First-principles data

1. OH-terminated α-cristobalite SiO2(101) with 4.9 single Si-OH groups per nm², band of the O-H stretch of OH bonded to Si (one mode per cell) at the reacting site after the step O-HfCl3* + MeNH2 → O-HfCl2(NHMe)* + HCl (earlier: HfCl4 binds at O-H and loses Cl as HCl), simulation cell of 1.6 nm²: PBEsol (remark: another conformer than in r2SCAN+rVV10; the product may have lower forms) ⟨d⟩ of the stretching bonds 0.976 Å